Computed values

DFT-HSE06 gives a Ga dangling bond (backed by two As and one O) with Si in place of the Ga near the interface of Al2O3 on cation-terminated In0.5Ga0.5As(001) (0.3 Å into the In0.5Ga0.5As from interface 2, the lower cation-terminated (001) face of In0.5Ga0.5As against Al2O3) (remark: one site in one model; one charge is only metastable; this method missed its lab check) a trap energy E_T − E_V for the +1/0 transition, with respect to the In0.5Ga0.5As valence band of 0.67 eV, a trap energy E_T − E_V for the 0/-1 transition, with respect to the In0.5Ga0.5As valence band of 1.44 eV and a trap energy E_T − E_V for the -1/-2 transition, with respect to the In0.5Ga0.5As valence band of 1.57 eV.